At the HSE06 hybrid DFT level, H_i–Al_Si in β-Si3N4 (charge -1, spin 1/2, about Cs symmetry, nucleus: N with 3 Si at 1.74 Å, 2.51 Å from the atom with the most spin) (remark: this charge is never the stable one) shows an isotropic ¹⁴N hfcc of 4.41 MHz, a nitrogen-14 anisotropic hyperfine parameter (A∥ − a)/2 of 2.25 MHz, a ¹⁴N nuclear quadrupole coupling constant of -2.36 MHz, an EFG asymmetry (Vxx − Vyy)/Vzz of 0.08, a Voronoi spin population of the atom of 0.036 electrons and a s-projected spin magnetization within the atom's PAW sphere of 0.002 electrons.